Task: estimate the r2SCAN+U result for Pb2NiWO6 (space group Pnma).
Answer: formation enthalpy -1.70 eV/atom

Task: estimate the r2SCAN result for SrGd2O4 (space group Pnma).
Answer: formation enthalpy -3.51 eV/atom

Q: What does r2SCAN give for TlAlSiO4 (space group Pnma)?
A: The formation enthalpy is -2.71 eV/atom.

Q: What does r2SCAN give for SrTa4O11 (space group P6322)?
A: The formation enthalpy is -3.22 eV/atom.

Q: What does r2SCAN give for Heusler ScPt₂In?
A: The formation enthalpy is -1.01 eV/atom.

Task: estimate the r2SCAN+U result for CuMnPt2O6 (space group Cmmm).
Answer: formation enthalpy -1.06 eV/atom

Q: What does r2SCAN give for MgGaSiN₃ (space group Cc)?
A: The formation enthalpy is -1.12 eV/atom.

Task: estimate the r2SCAN result for Ba5ZrNb3O13 (space group I4mm).
Answer: formation enthalpy -3.19 eV/atom

Task: estimate the r2SCAN+rVV10 result for Sr4Bi2Te (space group I-42d).
Answer: formation enthalpy -1.41 eV/atom

Q: What does r2SCAN give for BaNdMgTaO₆ (space group P2₁)?
A: The formation enthalpy is -3.35 eV/atom.

Task: estimate the r2SCAN result for TaSi₂N₄ (space group P6₃/mmc).
Answer: formation enthalpy -1.19 eV/atom

Task: estimate the r2SCAN+rVV10 result for Ag₂Mg₅Cd₃I₁₈ (space group P321).
Answer: formation enthalpy -0.91 eV/atom